Calculations on CoPdN$_{3}$ (R3c, No. 161) (on the lattice of CoPdO3) with GGA-PBEsol yield a density of electronic states g(E) within roughly 0.2 eV on either side of the Fermi level of 0.540 states/eV per atom.
With r²SCAN, we obtain for NbFe2Si (Fm-3m) a crystal density of 7.896 g cm⁻³, an average nearest-neighbor distance of 2.514 Å, a unit cell dimension a of 5.806 Å and an average distance from the Fe site to its 8 nearest neighbors of 2.514 Å.
With r²SCAN, we obtain for Ga4NAs3 (Cm) (+1.5% shear strain between [010] and [100]) an average nearest-neighbor distance of 2.206 Å, a smallest first-neighbour distance of nitrogen of 1.969 Å and a maximum distance from N to its first-shell neighbors of 2.191 Å.
With r²SCAN, we obtain for Rb$_{2}$Si$_{2}$Se$_{5}$ (C2/c, No. 15) (-3.6% biaxial strain in the (001) plane, other dimensions held) an average nearest-neighbor distance of 2.477 Å, a smallest first-neighbour distance of silicon of 2.170 Å and a maximum distance from Si to its first-shell neighbors of 2.317 Å.
Calculations on Au$_{2}$Nb$_{2}$SeS$_{5}$ (Cm, No. 8) with r²SCAN yield a density of electronic states g(E) within roughly 0.2 eV on either side of the Fermi level of 0.036 states/eV per atom.
With r²SCAN, we obtain for Ti$_{2}$NbVO$_{8}$ (Pmmm, No. 47) a total magnetic moment per atom of 0.14 μB per atom.
Calculations on Al$_{4}$N$_{3}$P (Cm, No. 8) with TASK yield a conduction-band effective mass of 0.33 m0.
With PET-MAD-S 1.6 (machine-learned potential), we obtain for Hf$_{2}$Nb$_{2}$C$_{3}$ (C2/m, No. 12) (remark: without LO-TO splitting) a maximum zone-center phonon frequency (no LO-TO splitting) of 651 cm^-1.